First-principles data

Crystal  Symmetry  System  Theory  Remark  Result
Al5Cu (110) surface  Pmmm, #47  6.7-Å-thick slab  r²SCAN  -  work function 4.04 eV
Pt3SSe2Te3  Cm, #8  two-dimensional structure, 1-layer-thick film  HSE06  doubtful  ionization energy 6.19 eV
Pb8S3SeTe4  R-3m, #166  neutral Te vacancy (V_Te) (site 2 of 2), 32 atoms per supercell  AM05  -  net spin moment of the cell 0.000 μB; largest spin moment on one atom 0.000 μB
AlCr3Mn2Se8  R-3m, #166  substitutional As on the Se site (As_Se) (next to 3 Cr and 1 Mn), 1 out of 16  vdW-DF-cx  -  net spin moment of the cell 37 μB; largest spin moment on one atom 4.445 μB
AlRu4Ta3 (11-20) surface  R-3m, #166  4.4-Å-thick slab  HSE06  -  theoretical band gap 0.00 eV
Zn2Ag2Sr3P4  P-3m1, #164  substitutional As on the P site (As_P) (3-fold site), 1 out of 12  PET-OMAD-S (machine-learned potential)  -  substitution energy 0.12 eV
Sn4HfSe10  C2/m, #12  substitutional As on the Se site (As_Se) (site 4 of 5), 1 out of 20  PET-OMat-S+D3(BJ) (machine-learned potential)  -  substitution energy 1.33 eV
Sb4STe5  Cm, #8  two-dimensional structure, number of layers: 2  LDA  doubtful  electron affinity 4.43 eV
TiNi3Al6  Amm2  -  MACE-MPA-0 (machine-learned potential)  -  bulk modulus 126 GPa
MgLaRh4  F-43m  neutral Rh vacancy, 24-atom cell  HSE06  -  density of states within about 0.4 eV of the Fermi level 0.626 states/eV per atom
Al4Cu2Ag  I4mm, #107  substitutional Zn on the Cu site (Zn_Cu) (next to 8 Al and 4 Cu), 1 out of 10  r²SCAN  -  lattice constant a 2.784 Å; lattice constant c 26.68 Å; mean distance from the doped site to its 12 nearest neighbours 2.704 Å; change in volume per atom 0.732 %
Co3Mn3Si2 (11-20) surface  R3m, #160  5.9-Å-thick slab  HSE06  -  net moment 2.00 μB/atom
Ni6PdPt2 (100) surface  P4_2/mnm, #136  3.8-Å-thick slab  r²SCAN  -  work function 4.57 eV
Ba4GeP  P4/mmm, #123  neutral P vacancy (V_P), 24 atoms per supercell  r²SCAN  -  mean outward shift of the defect site's first shell of neighbours 0.121 Å; largest shift of a host atom 0.122 Å
AlGaAg2O4  I-4, #82  -  PBEsol  doubtful: the gap is so narrow that the bands may be inverted  hole mass (harmonic mean over directions) 2.516 m_e
inverse trirutile V2WO6  -  substitutional Ir on the vanadium site (Ir_V), 1 out of 8  HSEsol  -  density of states within about 0.4 eV of the Fermi level 0.001 states/eV per atom; net spin moment of the cell 14 μB; largest spin moment on one atom 1.637 μB
Al2Cu2SeTe3  Cm, #8  -  N12  -  mean electron mass 0.11 m_e
Zn2HgMgS4  Cm, #8  -  HSE06  -  mean distance from S to its 4 nearest neighbours 2.431 Å
Mn3FeNi2  P4/mmm  -  r²SCAN  doubtful: it relaxed to a cell whose proportions differ from the given one's by over 8%  net moment 2.60 μB/atom
RuIrScAs2  F222, #22  -  HSE06  -  density of states within about 0.4 eV of the Fermi level 0.300 states/eV per atom
HgSe (100) surface  Pmn2_1, #31  3.9-Å-thick slab  PET-OMAD-S (machine-learned potential)  -  surface energy 0.06 J/m2
Hf2Ru6C  Fm-3m  B substituting for C, 1 in 4  r²SCAN  -  lattice constant a 7.974 Å; mean distance from the doped site to its 6 nearest neighbours 2.089 Å; change in volume per atom 0.318 %
Pt3WRe2Hf6  Cmmm, #65  -  SCAN  -  density of states within about 0.4 eV of the Fermi level 0.481 states/eV per atom
BaSr5O6  C2/m  -  SevenNet-l3i5 (machine-learned potential)  -  bulk modulus 81 GPa